Computed values

Crystal, Symmetry, Method, Result
Pb2In3PaTe6 (lead indium protactinium telluride), C2/m, r²SCAN+rVV10, distance between the nearest protactinium and tellurium atoms 3.02 angstrom; distance between the nearest lead and tellurium atoms 3.24 angstrom; distance between the nearest indium and tellurium atoms 3.26 angstrom
MgCu6Ge2 (magnesium copper germanide), P4/mmm, r²SCAN, distance between the nearest copper and germanium atoms 2.38 angstrom; smallest copper–copper separation d_min 2.49 angstrom; distance between the nearest magnesium and germanium atoms 3.06 angstrom
CsHg2Br (cesium mercury bromide), P2_1/m, r²SCAN+rVV10, smallest mercury–mercury separation d_min 3.18 angstrom; distance between the nearest mercury and bromine atoms 3.41 angstrom; distance between the nearest cesium and bromine atoms 3.49 angstrom
Nb4Cu3, P6/mmm, r²SCAN, smallest niobium–niobium separation d_min 2.41 angstrom; smallest copper–copper separation d_min 2.47 angstrom
Tl2HgNpCl8, P2/m, r²SCAN+rVV10, distance between the nearest mercury and chlorine atoms 2.32 angstrom; distance between the nearest neptunium and chlorine atoms 2.62 angstrom; distance between the nearest thallium and chlorine atoms 3.07 angstrom
intermetallic Ca2Ag4ZnAl3, P-4m2, r²SCAN, distance between the nearest silver and aluminum atoms 2.53 angstrom; distance between the nearest silver and zinc atoms 2.62 angstrom; distance between the nearest calcium and silver atoms 3.33 angstrom
intermetallic Ni4ZnAl, C2/m, r²SCAN, distance between the nearest nickel and aluminum atoms 2.47 angstrom; distance between the nearest nickel and zinc atoms 2.49 angstrom
NdMn2O5, Pbam, r²SCAN+U, distance between the nearest manganese and oxygen atoms 1.88 angstrom; distance between the nearest neodymium and oxygen atoms 2.39 angstrom
Pb2Hf3S8, C2/m, r²SCAN+rVV10, distance between the nearest hafnium and sulfur atoms 2.48 angstrom; distance between the nearest lead and sulfur atoms 2.84 angstrom
Na4TlCu3F12 (sodium thallium copper fluoride), Im-3, r²SCAN+U, distance between the nearest copper and fluorine atoms 1.85 angstrom; distance between the nearest sodium and fluorine atoms 2.26 angstrom; distance between the nearest thallium and fluorine atoms 3.01 angstrom
intermetallic Mg12AgIn3, P4/mmm, r²SCAN, distance between the nearest magnesium and silver atoms 3.03 angstrom; smallest magnesium–magnesium separation d_min 3.03 angstrom; distance between the nearest magnesium and indium atoms 3.13 angstrom
intermetallic Sm2Ru5Ga9, I4/mmm, r²SCAN, distance between the nearest ruthenium and gallium atoms 2.42 angstrom; distance between the nearest samarium and gallium atoms 3.00 angstrom